DFT results

At the r²SCAN+rVV10 level, the reaction C5H7O2* + H2 → Hacac + H* at a full inhibitor layer of acetylacetone (enol) (bound by Hacac → C5H7O2* + H*; 2.6 per nm²) on clean C54-TiSi₂(001) (cell footprint 1.57 nm²) (remark: this method missed its lab check on layers' densities and losses; from a constrained structure, not a true saddle; the slab has a lower form) shows a barrier height measured from the adsorbed state of 0.95 eV and an ETS − E(separated reactants) of 0.90 eV.
At the transition-state theory on r²SCAN+rVV10 level, the reaction [C4H9O3P]H* + HfCl4 → [C4H9O3P]HfCl3* + HCl at a full inhibitor layer of butylphosphonic acid (bound by BuPO3H2 → PC4H10O3* + H*; 2.8 per nm²) on Co native oxide surface model: wurtzite CoO(0001), 5.7 OH/nm², all bridging (1.40 nm² periodic slab, gas held at 10 Pa) (remark: not checked against measurements; from a constrained structure, not a true saddle; the rate leaves out the wait in a deeper state, so may be far too fast; the top is only an upper limit; the top may be a constrained point on the way into the layer; with estimated vibrations) shows an Arrhenius activation energy of the reaction from the adsorbed state at 250 °C of 0.62 eV, a log10 of the pre-exponential factor for the reaction from the adsorbed state in s⁻¹ at 250 °C of 13.1 and a log10 of the reaction probability at 250 °C of 0.0.
According to transition-state theory on optB88-vdW//r²SCAN+rVV10, HfCl4 adsorbed on a full inhibitor layer of isopropanol (bound by iPrOH → C3H7O* + ½ H2; 3.4 per nm²), less one molecule per cell, on clean Cu(111) surface (1.48 nm² periodic slab, gas held at 10 Pa) (remark: not checked against measurements; with estimated vibrations) has a log10 of the equilibrium fractional coverage by the intact molecule at 250 °C, ignoring reactions of -5.6.
At the transition-state theory on rev-vdW-DF2//r²SCAN+rVV10 level, the reaction Ru(dmpd)* + H2 → RuH* + Hdmpd on amorphous Si3N4 with 4.3 NH2 and 4.3 NH per nm², carrying the product of N-H* + Ru(dmpd)2 → N-Ru(dmpd)* + Hdmpd (1.16 nm² periodic slab, gas held at 10 Pa) (remark: not checked against measurements; a spin crossing wasn't calculated; its edge-sharing tetrahedra may be unusually reactive; one patch of a glass that a learned potential made; the precursor's own reaction is doubtful; the product can fall back, so it assumes a further step that takes 1 s; the saddle covers only part of the step; the slab has a lower form) shows a log10 of the net rate per site in s⁻¹ at 150 °C, ignoring competing reactions of -14.7, a log10 of the net rate per site in s⁻¹ at 250 °C, ignoring competing reactions of -13.8, a log10 of the net rate per site in s⁻¹ at 350 °C, ignoring competing reactions of -12.3 and a log10 of the net rate per site in s⁻¹ at 450 °C, ignoring competing reactions of -9.3.
According to transition-state theory on optB88-vdW//r²SCAN+rVV10, the reaction O-H* + Hf(NMe2)4 → O-Hf(NMe2)3* + HNMe2 (Hf(NMe2)4 = tetrakis(dimethylamido)hafnium) at a full inhibitor layer of 1-octanethiol (bound by OctSH + OH* → C8H17S* + H2O; 4.2 per nm²), less one molecule per cell, on non-crystalline HfO₂ with 6.7 surface OH groups per square nanometer (1.19 nm² periodic slab, gas held at 10 Pa) (remark: not checked against measurements; an unconfirmed saddle; one patch of a glass that a learned potential made; with estimated vibrations) has a log10 of the surface reaction rate constant relative to the adsorbed state, k in s⁻¹, T = 250 °C of -6.0.
According to HSE06-D3(BJ)//r²SCAN+rVV10, the reaction Ru(EtCp)2 → Ru(EtCp)* + EtCp* (with further changes of bonds, opening one of the surface's Si-Ge bonds; Ru(EtCp)2 = bis(ethylcyclopentadienyl)ruthenium) on OH/H-terminated Si₀.₅Ge₀.₅(100) (Si-OH and Ge-H on every dimer, alternating from side to side along the row) (cell footprint 1.22 nm²) (remark: not checked against measurements; one random arrangement of the alloy) has a ΔE_rxn (separated reactants → adsorbed products) of 1.20 eV.
At the transition-state theory on optB88-vdW//r²SCAN+rVV10 level, tris(methylcyclopentadienyl)yttrium adsorbed on a full inhibitor layer of (dimethylamino)trimethylsilane (bound by SiMe3(NMe2) + H* → SiC3H9* + C2H7N; 2.8 per nm²), less one molecule per cell, on amorphous SiO2 with 4.1 OH per nm² (1.45 nm² cell) (remark: not checked against measurements; one patch of a glass that a learned potential made; the slab has a lower form; with estimated vibrations) shows an Arrhenius activation energy of molecular desorption at 250 °C of 1.16 eV, a log10 of the molecular desorption rate constant in s⁻¹ at 150 °C of 4.4, a log10 of the molecular desorption rate constant in s⁻¹ at 250 °C of 7.1 and a log10 of the molecular desorption rate constant in s⁻¹ at 350 °C of 8.8.
According to transition-state theory on optB88-vdW//r²SCAN+rVV10, the reaction [C6H5O]* + MoCl5 → Cl* + [C6H5O]MoCl4 at a full inhibitor layer of phenol (bound by phenol → C6H5O* + ½ H2; 5.6 per nm²) on clean TiN(100) (1.78 nm² periodic slab, gas held at 10 Pa) (remark: not checked against measurements; from a constrained structure, not a true saddle; its electronic state is in doubt; the adsorbed precursor is ionized, so this holds only at about one per cell; with estimated vibrations) has a log10 of the surface reaction rate constant relative to the adsorbed state, k in s⁻¹, T = 400 °C of -37.1.
At the r²SCAN+rVV10 level, tetrakis(dimethylamido)hafnium adsorbed on a full inhibitor layer of acetylacetone (enol) (bound by Hacac + OH* → C5H7O2* + H2O; 3.0 per nm²), less one molecule per cell, on hydroxylated m-ZrO₂(1̄11) with 4.5 bridging OH/nm² (cell footprint 1.33 nm²) (remark: the reference layer relaxed to a lower form) shows a shortest nitrogen–hydrogen distance, from the molecule to the surface of 1.99 Å, a Δz of the precursor's Hf from the undisturbed layer's top heavy atom, positive above it of 0.4 Å and a net charge of the adsorbed molecule by Bader charge analysis of 0.03 e.
At the r²SCAN+rVV10 level, the reaction CoCp2 → Co(C5H5)* + C5H5* (CoCp2 = bis(cyclopentadienyl)cobalt) at a full inhibitor layer of bis(dimethylamino)dimethylsilane (bound by SiMe2(NMe2)2 → SiC6H17N2* + ½ H2; 1.9 per nm²) on bare Ru(0001) (1.57 nm² cell) (remark: not checked against measurements; from a constrained structure, not a true saddle; the inhibitors move aside, over an unknown barrier) shows an ETS − E(separated reactants) of -0.09 eV, a barrier height measured from the adsorbed state of 0.65 eV and a shift of the transition-state energy by the inhibitor, inhibited less uninhibited surface, each at its best site of 1.46 eV.
According to r²SCAN+rVV10, the reaction O-H* + Ru(tmm)(CO)3 → O-Ru(CO)3(tmm·H)* (Ru(tmm)(CO)3 = tricarbonyl(trimethylenemethane)ruthenium) at a full inhibitor layer of pyridine (bound by pyridine → C5H4N* + H*; 2.0 per nm²) on amorphous MoO₃ with 4.1 × 10¹⁴ OH/cm² (model of Mo native oxide) (cell footprint 1.46 nm²) (remark: not checked against measurements; a structure isn't fully relaxed; from a constrained structure, not a true saddle; one patch of a glass that a learned potential made) has an ETS − E(separated reactants) of 0.16 eV, a barrier height measured from the adsorbed state of 1.05 eV and a shift of the transition-state energy by the inhibitor, inhibited less uninhibited surface, each at its best site of 0.11 eV.
According to optB88-vdW//r²SCAN+rVV10, the reaction C2H5S* → C2H5* + S* at a full inhibitor layer of diethyl disulfide (bound by Et2S2 → 2 C2H5S*; 2.7 per nm²) on clean W(110) surface (cell footprint 1.48 nm²) (remark: r2SCAN+rVV10 missed its lab check on layers' densities and losses) has an activation energy barrier of 0.31 eV.
At the transition-state theory on rev-vdW-DF2//r²SCAN+rVV10 level, the reaction MoCl5 → MoCl4* + Cl* at a full inhibitor layer of FC6H4NH2 (bound by FC6H4NH2 → C6H5NF* + ½ H2; 2.6 per nm²) on clean Mo(110) surface (1.54 nm² periodic slab, gas held at 10 Pa) (remark: not checked against measurements; from a constrained structure, not a true saddle; the inhibitors move aside, over an unknown barrier; with estimated vibrations) shows a log10 of the reaction probability at 400 °C of -0.7.
At the optB88-vdW//r²SCAN+rVV10 level, the reaction Si-H* + MoCl5 → Si-MoCl4* + HCl on H-terminated 4H-SiC(0001) (one H per surface Si atom) (cell footprint 0.98 nm²) (remark: not checked against measurements; on the hexagonally stacked one of this polytype's two terraces) shows a ΔE_rxn (separated reactants → separated products) of 1.46 eV.
According to ωB97M-V//r²SCAN+rVV10, bis(tert-butylimido)bis(dimethylamido)molybdenum adsorbed on a full inhibitor layer of acetic acid (bound by AcOH + OH* → C2H3O2* + H2O; 5.4 per nm²), less one molecule per cell, on non-crystalline Al₂O₃ with 7.2 surface OH groups per square nanometer (cell footprint 1.11 nm²) (remark: not checked against measurements; crowded by its periodic images; one patch of a glass that a learned potential made; the reference layer relaxed to a lower form; the slab has a lower form) has a non-dissociative adsorption energy (negative if bound) of -1.31 eV.
According to transition-state theory on optB88-vdW//r²SCAN+rVV10, the reaction O-H* + Ru(cymene)(chd) → O-Ru(cymene)(chd·H)* (Ru(cymene)(chd) = (1,3-cyclohexadiene)(p-cymene)ruthenium) on amorphous Ta2O5 with 4.7 OH per nm² (1.27 nm² cell, gas at 10 Pa) (remark: r2SCAN+rVV10 missed its lab check on sticking probabilities; a lower path may exist; one patch of a glass that a learned potential made; other bonds change too; the product can fall back, so it assumes a further step that takes 1 s; the slab has a lower form) has a log10 of the net rate per site in s⁻¹ at 150 °C, ignoring competing reactions of -5.1, a log10 of the net rate per site in s⁻¹ at 250 °C, ignoring competing reactions of -5.0, a log10 of the net rate per site in s⁻¹ at 350 °C, ignoring competing reactions of -6.8 and a log10 of the net rate per site in s⁻¹ at 450 °C, ignoring competing reactions of -8.2.